Simulation summary

the Bethe-Salpeter equation (on r²SCAN's bands) run on NdOF (No. 62) finished: binding energy of the lowest singlet exciton by the Bethe-Salpeter equation = 0.717 eV, height of the first bright exciton above the lowest singlet = 133 meV, separation of the lowest singlet from the first that isn't dark = 104 meV, total oscillator strength of the first bright exciton = 1.50 per nm³, best-polarised oscillator strength of the first bright exciton = 4.5 per nm³, height of the lowest singlet exciton above the lowest triplet = 42.7 meV
the Bethe-Salpeter equation (on r²SCAN's bands) run on Na8CdPdSc4O12 (No. 2) finished: binding energy of the lowest singlet exciton by the Bethe-Salpeter equation = 2.276 eV, height of the lowest singlet exciton above the lowest triplet = 433.3 meV, separation of the lowest singlet from the first that isn't dark = 1501 meV, height of the first bright exciton above the lowest singlet = 2144 meV